Simulation summary

Within transition-state theory on optB88-vdW//r2SCAN+rVV10, MoCl5 adsorbed on a full inhibitor layer of trimethoxy(phenyl)silane (bound by SiPh(OMe)3 + H* → SiC8H11O2* + CH4O; 2.1 per nm²), less one molecule per cell, on OH-terminated amorphous SiO2 (4.1 OH nm⁻²) (1.45 nm² cell) (remark: not checked against measurements; one patch of a glass that a learned potential made; the reference layer relaxed to a lower form; the slab has a lower form; with estimated vibrations) is found to have a Arrhenius activation energy of molecular desorption (400 °C) of 1.33 eV, a log10 of the rate constant of molecular desorption in s⁻¹ (250 °C) of 4.8, a log10 of the rate constant of molecular desorption in s⁻¹ (400 °C) of 7.7 and a log10 of the rate constant of molecular desorption in s⁻¹ (550 °C) of 9.5.
Within transition-state theory on ωB97M-V//r2SCAN+rVV10, phenol adsorbed on amorphous Si3N4 with 4.3 NH2 and 4.3 NH per nm² (1.16 nm² cell) (remark: not checked against measurements; one patch of a glass that a learned potential made; the slab has a lower form) is found to have a Arrhenius activation energy of molecular desorption (250 °C) of 1.00 eV, a log10 of the rate constant of molecular desorption in s⁻¹ (150 °C) of 5.9, a log10 of the rate constant of molecular desorption in s⁻¹ (250 °C) of 8.2, a log10 of the rate constant of molecular desorption in s⁻¹ (350 °C) of 9.7 and a log10 of the rate constant of molecular desorption in s⁻¹ (450 °C) of 10.8.
Tetrakis(dimethylamido)hafnium adsorbed on a full inhibitor layer of aniline (bound by aniline → C6H6N* + ½ H2; 1.9 per nm²) on clean ruthenium (0001) surface (1.57 nm² cell) was studied in transition-state theory on optB88-vdW//r2SCAN+rVV10 (remark: not checked against measurements; with estimated vibrations), where its Arrhenius activation energy of molecular desorption (250 °C) equals 1.28 eV, its log10 of the rate constant of molecular desorption in s⁻¹ (150 °C) equals 8.3 and its log10 of the rate constant of molecular desorption in s⁻¹ (250 °C) equals 11.2.
Within transition-state theory on rev-vdW-DF2//r2SCAN+rVV10, MoO2Cl2 adsorbed on a full inhibitor layer of iodoethane (bound by EtI + H* → C2H5* + HI; 4.5 per nm²) on OH-terminated amorphous Al2O3 (7.2 OH nm⁻²) (1.11 nm² cell) (remark: not checked against measurements; one patch of a glass that a learned potential made; the slab has a lower form; with estimated vibrations) is found to have a Arrhenius activation energy of molecular desorption (400 °C) of 0.77 eV, a log10 of the rate constant of molecular desorption in s⁻¹ (250 °C) of 10.7 and a log10 of the rate constant of molecular desorption in s⁻¹ (400 °C) of 12.3.
Within transition-state theory on ωB97M-V//r2SCAN+rVV10, (cyclopentadienyl)tris(dimethylamido)hafnium adsorbed on a full inhibitor layer of trichloro(propyl)silane (bound by Si(nPr)Cl3 + H* → SiC3H7Cl2* + HCl; 2.5 per nm²), less one molecule per cell, on OH-terminated amorphous HfO2 (6.7 OH nm⁻²) (1.19 nm² cell) (remark: not checked against measurements; one patch of a glass that a learned potential made; with estimated vibrations) is found to have a Arrhenius activation energy of molecular desorption (250 °C) of 1.13 eV, a log10 of the rate constant of molecular desorption in s⁻¹ (150 °C) of 5.6, a log10 of the rate constant of molecular desorption in s⁻¹ (250 °C) of 8.2 and a log10 of the rate constant of molecular desorption in s⁻¹ (350 °C) of 9.9.
Tricarbonyl(cycloheptatriene)molybdenum adsorbed on a full inhibitor layer of acetylacetone (enol) (bound by Hacac → C5H7O2* + ½ H2; 2.7 per nm²), less one molecule per cell, on bare W(110) (1.48 nm² cell) was studied in transition-state theory on optB88-vdW//r2SCAN+rVV10 (remark: not checked against measurements; with estimated vibrations), where its Arrhenius activation energy of molecular desorption (250 °C) equals 3.58 eV, its log10 of the rate constant of molecular desorption in s⁻¹ (150 °C) equals -21.1, its log10 of the rate constant of molecular desorption in s⁻¹ (250 °C) equals -12.9 and its log10 of the rate constant of molecular desorption in s⁻¹ (350 °C) equals -7.4.